Crystal  Case  Method  Remark  Result
amorphous Ga-Zn oxide (Ga:Zn = 5:1)  O atom (bonded to 3 Ga; 3.56 Å from the defect) at an O vacancy (charge +2; the missing O was bonded to 3 Ga; nearest metals Ga at 1.8 Å, Ga at 1.9 Å, Ga at 2.6 Å, Ga at 3.2 Å and Ga at 3.3 Å)  DFT-r2SCAN  such values missed their lab check; a learned potential made the glass; includes a lasting rearrangement of the glass  C_Q (e²qQ/h) of ¹⁷O 5.76 MHz; EFG asymmetry parameter η 0.23
amorphous In-Ga-O with In:Ga = 1:1  O atom (bonded to 2 In and 1 Ga at 1.82 to 2.12 Å), pristine, quenched model 5  r2SCAN with semicore states  such values missed their lab check; a learned potential made the glass  C_Q (e²qQ/h) of ¹⁷O 4.47 MHz
amorphous In-Zn-O with In:Zn = 5:1  O atom (bonded to 4 In; 3.51 Å from the defect) at interstitial H (charge -1; as a hydroxyl; nearest metals In at 2.6 Å, In at 2.7 Å, In at 2.7 Å, In at 3.0 Å and In at 3.1 Å)  HSE06 on r2SCAN geometries  such values missed their lab check; a learned potential made the glass; it may ionize in a larger cell; metals trap two of the electrons, and in HSE06 such forms are almost never as stable as charge +1; includes a lasting rearrangement of the glass  C_Q (e²qQ/h) of ¹⁷O -2.58 MHz
amorphous In-Ga-Zn-O (In:Ga:Zn = 1:4:1)  O atom (bonded to 1 In and 2 Ga; 2.44 Å from the defect) at interstitial H (charge -1; as a hydroxyl; nearest metals Ga at 2.3 Å, Ga at 2.5 Å, Ga at 2.5 Å, Ga at 2.6 Å and Ga at 2.7 Å)  LAK on r2SCAN geometries  such values missed their lab check; a learned potential made the glass; it may ionize in a larger cell; metals trap two of the electrons, and in HSE06 such forms are almost never as stable as charge +1  C_Q (e²qQ/h) of ¹⁷O 4.75 MHz
amorphous Ga-Zn oxide (Ga:Zn = 2:1)  O atom (bonded to 2 Ga and 2 Zn; 3.08 Å from the defect) at an O vacancy with one H 3.6 Å away (charge -1; as H on metal; the missing O was bonded to 2 Ga and 1 Zn; the metals nearest to the vacant site are Ga at 1.5 Å, Ga at 1.6 Å, Zn at 2.1 Å, Ga at 3.2 Å and Ga at 3.2 Å)  HSE06 on r2SCAN geometries  such values missed their lab check; a learned potential made the glass; metals trap two of the electrons; includes a lasting rearrangement of the glass  C_Q (e²qQ/h) of ¹⁷O -3.10 MHz
a-InGaZnO₄ (cooling rate 3 K/ps)  O atom (bonded to 1 In, 2 Ga and 1 Zn; 2.48 Å from the defect) at an O vacancy (charge +2; the missing O was bonded to 1 Ga and 2 Zn; nearest metals Zn at 2.1 Å, Ga at 2.1 Å, Zn at 2.9 Å, In at 2.9 Å and Ga at 3.1 Å)  HSE06 on r2SCAN geometries  such values missed their lab check; a learned potential made the glass; includes a lasting rearrangement of the glass  C_Q (e²qQ/h) of ¹⁷O 3.89 MHz
amorphous In-Ga-Zn oxide (In:Ga:Zn = 2:3:1)  O atom (bonded to 1 In, 1 Ga and 1 Zn; 3.21 Å from the defect) at interstitial H (charge +1; as a hydroxyl; nearest metals Ga at 2.6 Å, In at 2.7 Å, In at 2.7 Å, Zn at 3.2 Å and Ga at 3.2 Å)  HSE06 on r2SCAN geometries  such values missed their lab check; a learned potential made the glass; includes a lasting rearrangement of the glass; the sign means little, as η is near 1  C_Q (e²qQ/h) of ¹⁷O -2.39 MHz
amorphous In-Ga oxide (In:Ga = 1:2)  O atom (bonded to 2 In and 2 Ga at 1.91 to 2.27 Å), defect-free, quenched sample 7  r2SCAN with semicore states  such values missed their lab check; a learned potential made the glass  C_Q (e²qQ/h) of ¹⁷O -3.32 MHz
amorphous In-Ga-O with In:Ga = 1:5  O atom (bonded to 3 Ga; 3.17 Å from the defect) at an O vacancy with one H 3.2 Å away (charge -1; as H on metal; the missing O was bonded to 3 Ga; the metals nearest to the vacant site are Ga at 1.6 Å, In at 1.8 Å, Ga at 2.1 Å, Ga at 3.1 Å and Ga at 3.4 Å)  DFT-r2SCAN  such values missed their lab check; a learned potential made the glass; metals trap two of the electrons, and in HSE06 such forms are almost never as stable as charge +1  C_Q (e²qQ/h) of ¹⁷O 6.15 MHz; EFG asymmetry parameter η 0.04